Computed values

At the DFT (r2SCAN) level, InGa₆As₅Sb₂ (Imm2) shows a distance from As to its farthest first-shell neighbor of 2.619 Å. At the DFT (r2SCAN) level, InGa₂N₂As (Imm2) (under biaxial strain of -0.75% in the (001) plane) shows a distance from As to its farthest first-shell neighbor of 2.556 Å and a strain perpendicular to the (001) plane of 0.974 %.